Q: What does HSE03 give for a freestanding sheet of GaS?
A: The CBM depth below vacuum is 3.62 eV.

Q: What does DFT-PBE give for trigonal InVCSn in P3m1 (at a pressure of 2 GPa)?
A: The unit-cell edge length a is 3.413 Å, the lattice parameter c is 7.651 Å, the theoretical density is 6.380 g cm⁻³, the mean nearest-neighbor separation is 2.148 Å, the shortest Sn–neighbor distance in the first coordination shell is 2.865 Å and the longest Sn bond length in the first coordination shell is 2.865 Å.